Calculated properties

| formula | space group | method | result |
|---|---|---|---|
| LiSmW2O8 | P-1 | r2SCAN | effective mass mn* for electrons 13° away from the a axis 3.8 m0; electron effective mass me* at 13° from the (001) normal 5.4 m0; electron effective mass at 19° from the normal to the ac plane 19 m0 |
| hexagonal LaMg3As3 | P6_3/mmc, hexagonal | r2SCAN+rVV10 | effective mass of conduction electrons within the a–b plane 0.39 m0; electron m* (∥ c) 1.1 m0 |
| C3H6N10O | P21/c | r2SCAN+rVV10 | electron effective mass along the a axis 3.2 m0 |
| LiNp2MoO8 | Cmmm | r2SCAN | electron effective mass along the a axis 1.1 m0; electron m* (∥ c) 1.4 m0; effective mass of electrons along the crystallographic b axis 2.6 m0 |
| trigonal BaSr2Bi2 | P-3m1, trigonal | r2SCAN+rVV10 | effective mass of conduction electrons within the a–b plane 0.58 m0; electron m* (∥ c) 0.63 m0 |
| tetragonal Sr5PoSe4 | I4/m, tetragonal | r2SCAN+rVV10 | effective mass of conduction electrons within the a–b plane 0.42 m0; electron m* (∥ c) 0.34 m0 |
| orthorhombic SrNb2S4 | Pbcm, orthorhombic | r2SCAN | effective mass of electrons along the crystallographic b axis 0.53 m0; electron effective mass along the a axis 0.97 m0; electron m* (∥ c) 1.0 m0 |
| rhombohedral La3Mn2Sb3O14 | R-3m, rhombohedral | r2SCAN+U | effective mass of conduction electrons within the a–b plane 0.42 m0; electron m* (∥ c) 0.50 m0 |
| Sr2FeWO6 | P-1 | r2SCAN+U | effective mass mn* for electrons 2° away from the a axis 0.98 m0; effective electron mass at 7° to the [01−1] direction 3.2 m0; effective electron mass at 28° to the [1−1−1] direction 14 m0 |
| Rb4Cu2SbP | Amm2 | r2SCAN+rVV10 | electron effective mass along the a axis 0.31 m0; electron m* (∥ c) 0.51 m0; effective mass of electrons along the crystallographic b axis 0.60 m0 |
| triclinic NaAg5Cl12 | P-1, triclinic | r2SCAN+rVV10 | effective electron mass at 16° to the [11−1] direction 12 m0; effective electron mass at 12° to the [111] direction 21 m0 |
| monoclinic SrP2O6 (strontium metaphosphate) | P2_1/c, monoclinic | r2SCAN | electron effective mass along the a axis 0.52 m0; effective mass of electrons along the crystallographic b axis 0.53 m0; me* (⊥ ab) 0.55 m0 |
| C10H8O4 | C2/c | r2SCAN+rVV10 | effective electron mass at 2° to the [10−1] direction 0.87 m0; effective electron mass at 15° to the [101] direction 2.2 m0; effective mass of electrons along the crystallographic b axis 13 m0 |
| monoclinic Ru2SeS3 | P2_1, monoclinic | r2SCAN | effective electron mass at 4° to the [101] direction 0.36 m0; effective mass of electrons along the crystallographic b axis 0.37 m0; effective electron mass at 4° to the [10−1] direction 0.39 m0 |
| BaZn2Sn2O7 | I4/mmm | r2SCAN | effective mass of conduction electrons within the a–b plane 0.26 m0; electron m* (∥ c) 0.30 m0 |
| orthorhombic C8H2N10O9 | Fdd2, orthorhombic | r2SCAN+rVV10 | electron m* (∥ c) 3.7 m0; electron effective mass along the a axis 4.2 m0 |